formula; symmetry; system; functional; electrons' deformation potential [eV]
trigonal ordered Mg₀.₂Zn₀.₈Se; P3m1, No. 156; -; strained cells' levels (r2SCAN, without spin-orbit coupling); 5.5
rhombohedral ordered MgTe₀.₅Se₀.₅; R3m, No. 160; -; strained cells' levels (r2SCAN, without spin-orbit coupling); 2.4
CuBS2; I-42d; -; strained cells' levels (r2SCAN, without spin-orbit coupling); 3.1
monoclinic tristrontium aluminate (Sr₃Al₂O₆); C2/c, No. 15; temperature: 900, bands: hse06, carriers: electrons, doping: 19; strained cells' levels (r2SCAN, without spin-orbit coupling); 3.0